Calculated properties

Task: estimate the r2SCAN+rVV10 result for a C atom (in C3H9Si; bonded to 3 H and Si) of reacted SiHMe3 (split into C3H9Si (on Ta) and H (on Ta)) on bare Ta(110) (coverage 0.81 per nm²) (remark: other products may be lower).
Answer: shortest bond length C-H 1.09 Å, longest bond length C-H 1.10 Å, bond length C-Si 1.89 Å and height above the adsorbate-free surface's top heavy atom 3.6 Å